Simulation summary

| Compound | Symmetry | Case | Theory | Result |
|---|---|---|---|---|
| Li2SnGeSe3S | Cm | +1.6% biaxial strain in the (100) plane, other dimensions held | PBE0 | theoretical smallest direct gap 3.007 eV |
| tetragonal B7NP6 | I-4m2 | -2.4% uniaxial strain along [001] | PBEsol | theoretical band gap 0.34 eV |
| rhombohedral TlScTe2 | R3m | - | PBEsol | elastic constant C44 24.05 GPa; Poisson's ratio (Hill average) 0.270; longitudinal speed of sound in a polycrystal 3.082 km/s; transverse speed of sound in a polycrystal 1.729 km/s; elastic Debye temperature 184.0 K |
| monoclinic BiSb3Se4Te2 | Cm | - | PET-OMAD-S+D3(BJ) (machine-learned potential) | bulk modulus 49 GPa |